First-principles data

SiO2 on the polar faces of 4H-SiC, O atom (bonded to 1 H at 1.03 Å and 2 Si at 1.74 to 1.82 Å; 2.8 Å from the defect's centre; 1.0 Å into the amorphous SiO2 from the interface at the Si face (0001) of 4H-SiC) at interstitial H (charge +1; 3.8 Å into the amorphous SiO2 from the interface at the Si face (0001) of 4H-SiC) in a stack by r²SCAN ΔSCF on HSE06 geometries (remark: atoms' shifts narrowly missed their lab check; one small model of the interface; a bond of the stack has broken) => O 1s core-level shift with respect to the mean binding energy in the interior of a-SiO2 without the defect 2.11 eV
pristine rhodium (111) substrate, C atom (bonded to 2 H and 2 C; one of 2 alike) of intact adsorbed Ru(EtCp)2, surface concentration Γ = 1.01 nm⁻² by r²SCAN ΔSCF on r²SCAN+rVV10 geometries (remark: not checked against measurements; partly dissociated, with a bond stretched by over 18%) => core-level C 1s binding-energy shift (relative to C bonded to 2 H and 2 C in gaseous Ru(EtCp)2, after adding the adsorbate-free surface's work function) -0.36 eV, initial-state part of the C 1s shift (relative to C bonded to 2 H and 2 C in gaseous Ru(EtCp)2, after adding the adsorbate-free surface's work function) 1.41 eV, final-state (screening) part of the C 1s shift (relative to C bonded to 2 H and 2 C in gaseous Ru(EtCp)2, after adding the adsorbate-free surface's work function) -1.77 eV